Computed values

SrPbTi₂O₆ (No. 225), +1.5% uniaxial strain along [111], other dimensions held by DFT (PBE) (remark: doubtful) => orientationally averaged effective hole mass (harmonic average) 1.438 m_e
γ-indium monoselenide, +1.6% uniaxial strain along [11-20], other dimensions held by HSE06+D3(BJ)-ATM (remark: doubtful: it includes the strain energy of another functional's geometry) => total energy per atom referenced to zero strain 5.044 meV/atom